Computed values

Q: What does rSCAN give for InAl5N3P3 [P3m1]?
A: The density of states N(E) averaged over approximately E_F ± 0.4 eV is 0.057 states/eV per atom.

Task: estimate the PBE result for MoTaN2 [Pnnm].
Answer: mass per unit volume 12.09 g/cm^3, mean distance to the closest neighbouring atom 2.203 Å, cell length a 4.961 Å, cell length b 5.775 Å, c lattice constant 2.924 Å and average distance from the Ta site to its 6 nearest neighbors 2.208 Å

Task: estimate the WC result for MoCo3Ge4 [R3].
Answer: density of states N(E) averaged over approximately E_F ± 0.2 eV 0.817 states/eV per atom, spin polarization P close to the Fermi level -12.54 % and maximum local spin moment 0.231 μB

Task: estimate the r2SCAN result for Ni2Cu3Al3 [C2/m].
Answer: ΔH_f -0.30 eV per atom

Q: What does PET-OMat-S (machine-learned potential) give for CrTiCN [Pmmm]?
A: The ΔH_f is -0.68 eV per atom.

Q: What does r2SCAN give for Al3P2As [P3m1] (on the lattice of Ga3P2As) (remark: without LO-TO splitting)?
A: The highest optical phonon frequency at Γ is 449 cm⁻¹.

Q: What does PBEsol give for ordered GeS1.5Te0.5 [R-3m]?
A: The density of states N(E) averaged over approximately E_F ± 0.4 eV is 0.337 states/eV per atom.

Task: estimate the PBEsol result for YSc3Ni4Sb4 [P-43m] (at 12 GPa).
Answer: volume 17.3 Å³ per atom